Simulation summary

CaRh₆Si₄ (space group P6̄m2, hexagonal) / r2SCAN / ρ_calc 8.08 g/cm^3 / formation energy with respect to competing phases -22 meV/atom / cohesive energy 5.81 eV per atom / D(EF) 0.32 per eV per atom
RaPdH₃ (space group I4/mcm, tetragonal) / r2SCAN / ρ_calc 7.83 g/cm^3 / formation energy with respect to competing phases -13 meV/atom / cohesive energy 3.00 eV per atom / D(EF) 0.15 per eV per atom
LaRhN (space group P4/mmm, tetragonal) / r2SCAN / ρ_calc 7.88 g/cm^3 / cohesive energy 5.72 eV per atom / D(EF) 0.42 per eV per atom
CuMgS₄ (space group P2₁/c, monoclinic) / r2SCAN / ρ_calc 3.35 g/cm^3 / formation energy with respect to competing phases 60 meV/atom / cohesive energy 3.50 eV per atom / D(EF) 0.29 per eV per atom
Nb₂BeB₂ (space group P4/mbm, tetragonal) / r2SCAN / ρ_calc 6.55 g/cm^3 / cohesive energy 6.35 eV per atom / D(EF) 0.404 per eV per atom
IrTe (space group R3̄m, rhombohedral) / r2SCAN / ρ_calc 11.52 g/cm^3 / formation energy with respect to competing phases 336 meV/atom / cohesive energy 4.62 eV per atom / D(EF) 0.91 per eV per atom
Rb2GeS2 (space group P21/m) / r2SCAN+rVV10 / ρ_calc 3.41 g/cm^3 / cohesive energy 3.45 eV per atom / D(EF) 0.057 per eV per atom
barium pyroborate (space group P1̄, triclinic) / r2SCAN+rVV10 / ρ_calc 4.54 g/cm^3 / cohesive energy 6.49 eV per atom
Cs₂Cu₃Se₃ (space group Cm, monoclinic) / PBEsol / ρ_calc 5.64 g/cm^3 / D(EF) 0.48 per eV per atom
calcium titanate (space group R3c, rhombohedral) / r2SCAN / ρ_calc 3.98 g/cm^3 / formation energy with respect to competing phases 10 meV/atom / cohesive energy 6.50 eV per atom; vs observed: CaTiO3 (orthorhombic perovskite, Pnma): density = 4.03 g/cm³ (from X-ray cell)
K₂Mo₃S₃ (space group P6̄m2, hexagonal) / r2SCAN+rVV10 / ρ_calc 4.37 g/cm^3 / formation energy with respect to competing phases 82 meV/atom / cohesive energy 4.49 eV per atom / D(EF) 0.42 per eV per atom
CaHf₄As₅ (space group I4/m, tetragonal) / r2SCAN / ρ_calc 9.13 g/cm^3 / formation energy with respect to competing phases 64 meV/atom / cohesive energy 5.36 eV per atom / D(EF) 0.32 per eV per atom
YRhSi₂ (space group Immm, orthorhombic) / r2SCAN / ρ_calc 5.87 g/cm^3 / formation energy with respect to competing phases 46 meV/atom / cohesive energy 5.70 eV per atom / D(EF) 0.28 per eV per atom
AgIO3 (space group Pnma) / r2SCAN / ρ_calc 6.10 g/cm^3 / formation energy with respect to competing phases 21 meV/atom / cohesive energy 2.83 eV per atom; vs observed: AgIO3 (orthorhombic, Pca21): density = 5.89 g/cm³
wurtzstannite CZTS / r2SCAN / ρ_calc 4.60 g/cm^3 / formation energy with respect to competing phases 10 meV/atom / cohesive energy 3.61 eV per atom; vs observed: Cu2ZnSnS4 (tetragonal, I-4): density = 4.49 g/cm³
barium titanium sulfide (space group P6₃mc, hexagonal) / r2SCAN+rVV10 / ρ_calc 4.07 g/cm^3 / formation energy with respect to competing phases 6 meV/atom / cohesive energy 5.25 eV per atom
Li2InPb2 (space group I4/mmm) / r2SCAN / ρ_calc 7.81 g/cm^3 / formation energy with respect to competing phases 62 meV/atom / cohesive energy 2.46 eV per atom / D(EF) 0.34 per eV per atom
RbVB2O6 (space group P21/c) / r2SCAN / ρ_calc 2.74 g/cm^3 / formation energy with respect to competing phases 53 meV/atom / cohesive energy 5.97 eV per atom
NaTe (space group Cmcm, orthorhombic) / r2SCAN+rVV10 / ρ_calc 3.93 g/cm^3 / cohesive energy 2.60 eV per atom
LaNiSn₃ (space group I4mm, tetragonal), NM calculation / r2SCAN / ρ_calc 7.64 g/cm^3 / cohesive energy 4.20 eV per atom / D(EF) 0.267 per eV per atom
K4H3(OH) (space group R3m) / rev-vdW-DF2 / ρ_calc 1.64 g/cm^3 / formation energy with respect to competing phases 15 meV/atom
Cs₂Pb₂O₃ (space group R3m, rhombohedral) / r2SCAN / ρ_calc 5.83 g/cm^3 / formation energy with respect to competing phases 39 meV/atom / cohesive energy 3.57 eV per atom
Cs₂LiAlF₆ (space group P3̄m1, trigonal) / r2SCAN / ρ_calc 4.16 g/cm^3 / formation energy with respect to competing phases -15 meV/atom / cohesive energy 4.64 eV per atom
Ba3Au (space group R-3m) / r2SCAN / ρ_calc 4.59 g/cm^3 / cohesive energy 2.78 eV per atom